Computed values

compound; space group; system; functional; remark; result
tetragonal Ba2Nb5O9; P4/mmm, no. 123; (001)-plane biaxial strain: +1%; PBEsol+DMFT; -; theoretical E_gap 0.00 eV
rhombohedral WMoSi3C5; R3m, no. 160; -; r²SCAN; -; theoretical E_gap 0.00 eV
orthorhombic Ge2SeS3; Pmc2_1, no. 26; -; PBEsol; doubtful; 589 nm refractive index 4.652
monoclinic Ba2SnO2Se2; P2_1/m, no. 11; -; HSE06; -; "optical absorption threshold at 10 per micron 3.550 eV; reflectivity R(λ = 589 nm) 15.92 %; 589 nm refractive index 2.328; k at 589 nm 0.000; 193 nm refractive index 2.409; k at 193 nm 1.569"
cubic YPb3; Pm-3m, no. 221; -; rev-vdW-DF2; doubtful; "DOS near EF (about ±0.2 eV) 0.562 states/eV per atom; avg. Fermi velocity vF 5.990 10⁵ m/s"
tetragonal V5Pd; P4/mmm, no. 123; -; PET-OMAD-S (machine-learned potential); -; "second-order elastic constant C44 25.51 GPa; Poisson's ratio (Voigt–Reuss–Hill average) 0.405; aggregate compressional wave velocity VP 5.541 km s⁻¹; transverse acoustic velocity vT in polycrystalline form 2.211 km s⁻¹; θD from elastic constants 315.4 K"
triclinic C18H10S4; P-1, no. 2; -; HSE06+D3; -; theoretical lowest direct bandgap 1.844 eV
orthorhombic Zr2Ag2In3Sn; Fmmm, no. 69; -; r2SCAN+SOC; doubtful: it includes the strain energy of another functional's geometry; E_f -0.31 eV/atom
hexagonal In2SnAs; P6_3/mmc, no. 194; -; HSE06; -; wavenumber of the lowest-lying optical phonon at the Brillouin zone centre (negative if imaginary) 31.91 cm^-1
monoclinic C16H6Cl2N4; P2_1/c, no. 14; at a pressure of 2 GPa; HSE06+D3(BJ); without LO-TO splitting; top zone-centre optical mode 3252 cm^-1
trigonal Ga3AlSe2S2; P3m1, no. 156; -; SevenNet-l3i5+D3(BJ) (machine-learned potential); -; wavenumber of the lowest-lying optical phonon at the Brillouin zone centre (negative if imaginary) 18.59 cm^-1
cubic Ir7Ga; Fm-3m, no. 225; -; HSE06; -; bulk modulus K 357 GPa
orthorhombic Sr2BiI; Imma, no. 74; -; SevenNet-0 (machine-learned potential); -; V/N 39.4 A^3/atom
monoclinic PNO2F6; C2/m, no. 12; -; G0W0+BSE; -; "ground-state direct-exciton binding energy 3.199 eV; lowest bright exciton energy 7.559 eV; index of refraction at 589 nm (excitons included) 1.370"
Hf2Te3SeCl4; Cm; on the lattice of Hf2Te3SCl4; evGW0@r2SCAN; -; theoretical E_gap 1.34 eV
monoclinic MgSiAsP; C2, no. 5; C2 ordering; LDA; -; electron effective mass m* 0.35 m_e
trigonal Pt3Co5Pd2; P3m1, no. 156; -; EAM (force field); without LO-TO splitting; top zone-centre optical mode 310 cm^-1
cubic Cu2MnGa; Fm-3m, no. 225; ↑↑↓↓; r²SCAN; -; highest spin magnetic moment among all atomic sites 3.826 μ_B
monoclinic Hf5Ti3Ta6; Pm, no. 6; -; PBEsol; -; E_f 0.11 eV/atom
orthorhombic Ce2Cu2Cd; Immm, no. 71; -; r²SCAN; -; "DOS near EF (about ±0.2 eV) 1.442 states/eV per atom; spin polarization near EF 53.40 %; highest spin magnetic moment among all atomic sites 0.861 μ_B"
tetragonal Ca5Pb4Al; P4/mmm, no. 123; at a pressure of 1 GPa; BEEF-vdW; -; DOS near EF (about ±0.2 eV) 0.399 states/eV per atom
tetragonal Sr2RuPt3Si4; P-4m2, no. 115; -; r²SCAN; -; V/N 18.0 A^3/atom
triclinic C6H12P2O8; P-1, no. 2; -; r2SCAN+D3(BJ); -; theoretical lowest direct bandgap 2.430 eV
tetragonal La12Sn3Al; P4/mmm, no. 123; -; r²SCAN; -; E_f -0.48 eV/atom